Simulation summary

LiCaGaF6 (space group P312) / PET-MAD-S 1.6+D3(BJ) (machine-learned potential) / cell volume per atom: 12 Å3/atom
HgZnSe₂ (space group No. 33) / r2SCAN / cell volume per atom: 26 Å3/atom
Ca₃Mg₄ (space group No. 139) / PBEsol / cell volume per atom: 29 Å3/atom
NiAl₂Ru₂ (space group No. 83) / PBEsol / cell volume per atom: 13 Å3/atom
Bi₃SbSeTe₅ (space group No. 6) / HSE06+D3 / cell volume per atom: 33 Å3/atom
Y₂ScN₃ (space group No. 71) / r2SCAN / cell volume per atom: 14 Å3/atom
WMo₂Se₄Te₂ (space group No. 8) / rev-vdW-DF2 / cell volume per atom: 22 Å3/atom
Lu₂Sc₂Cu₄O₄SeS₃ (space group No. 107) / r2SCAN / cell volume per atom: 14 Å3/atom
Pd₃Cd (space group No. 221) / mBEEF / cell volume per atom: 16 Å3/atom
AlB₂SbAs₂ (space group No. 8) / HSE06 (remark: doubtful: it relaxed to a cell whose proportions differ from the given one's by over 8%) / cell volume per atom: 18 Å3/atom
Pb₅CdS₆ (space group No. 12) / MACE-MPA-0 (machine-learned potential) / cell volume per atom: 26 Å3/atom
WMo₂O₈ (space group No. 164) / r2SCAN+rVV10 / cell volume per atom: 15 Å3/atom